Computed values

When the (105) surface of GdCo [I41/amd] is calculated with DFT-r2SCAN, the work function φ is 3.30 eV.
When the (100) surface of MoAl12 [Im-3] is calculated with DFT-r2SCAN, the work function φ is 4.11 eV.
We ran DFT-r2SCAN on VMo(0 0 1) [Imma, No. 74] and found that its work function φ is 4.71 eV.
When FeNbTe<sub>2</sub>(0 1 0) [Pmna, No. 53] is calculated with DFT-PBEsol, the work function φ is 4.38 eV.
When KBiRe<sub>2</sub>O<sub>6</sub>(2 1 0) [Pmn2<sub>1</sub>, No. 31] is calculated with r2SCAN+rVV10, the work function φ is 4.04 eV.
We ran DFT-r2SCAN on the (10-10) surface of Cr2GeB [P63/mmc] and found that its work function φ is 4.59 eV.
When MgMn<sub>2</sub>B<sub>4</sub>(1 1 0) [Immm, No. 71] is calculated with DFT-r2SCAN, the work function φ is 4.38 eV.
We ran DFT-r2SCAN on A15 Nb<sub>3</sub>In(1 1 1) and found that its work function φ is 3.91 eV.